Computed values

| Formula | Case | Theory | Remark | Result |
|---|---|---|---|---|
| amorphous SiO2 with 4.1 OH/nm² | reaction OH* + iPrOH → OiPr* + H2O (iPrOH = isopropanol), 1.45 nm² surface unit cell | ωB97M-V//r²SCAN+rVV10 | r2SCAN+rVV10 missed its lab check on barriers; one patch of a glass that a learned potential made; the slab has a lower form | activation energy Ea referenced to the adsorbed state 1.59 eV; transition-state level, with the zero of energy at the separated reactants 0.53 eV |
| Si(111), with one F on each top Si atom | etch step F2(g) → F (on a further Si) + F (on its neighbour Si and a further Si), with the surface's Si-Si parted (the first reaction of F2 near the Si-Si back bond of (*Si)2SiF2; once the site has reacted with 1 F2), 1.15 nm² cell | r²SCAN+rVV10 | this method missed its lab check on barriers; a lower path may exist; an adsorbed atom starts beneath the surface; another bond may react more easily | activation energy Ea, referenced to the adsorbed state 0.17 eV; relative energy of the transition state, with the separated reactants as zero 0.04 eV; reverse activation barrier, Ea,rev 5.76 eV; Ea,overall (largest rise from any state to a later one) 0.17 eV |
| clean surface of amorphous HfO2 | etch step SF4(g) → 2 F (each on 1 Hf) + SF2 (on 1 O) (SF4 breaking its S-F bond), surface unit cell of 1.19 nm² | r²SCAN+rVV10 | not checked against measurements; a lower path may exist; no saddle was found; one patch of a glass that a learned potential made | energy barrier from the start of the reaction path 0.00 eV |
| OH/NH-terminated β-Si3N4(0001) (6.0 OH/nm², 6.0 NH/nm²) | etch step (*N)2(*NH)Si(OH) + HCl(g) → (*N)2(*NH)SiCl + H2O(g) (HCl replacing OH), 1.50 nm² supercell | HSE06-D3(BJ)//r²SCAN+rVV10 with a CCSD(T) cluster correction | r2SCAN+rVV10 missed its lab check on barriers; a lower path may exist; the surface is metastable, as it has a lower form | forward barrier from the adsorbed state 1.98 eV; transition-state energy minus the sum of the isolated reactant energies 1.71 eV; ΔE‡_rev (adsorbed products → TS) 1.80 eV |
| amorphous Al2O3 with 7.2 OH per nm² | reaction C3H9OSi* + H* → C3H10OSi at a full inhibitor layer of (diethylamino)trimethylsilane (bound by SiMe3(NEt2) + H* → SiC3H9* + C4H11N; 2.7 per nm²), 1.11 nm² cell | rev-vdW-DF2//r²SCAN+rVV10 | r2SCAN+rVV10 missed its lab check on layers' densities and losses; one patch of a glass that a learned potential made; the slab has a lower form | barrier height 0.38 eV; energy of reaction to the adsorbed products 0.23 eV; reaction energy ΔE, products fully separated 1.17 eV; desorption energy of the gaseous by-product 0.94 eV |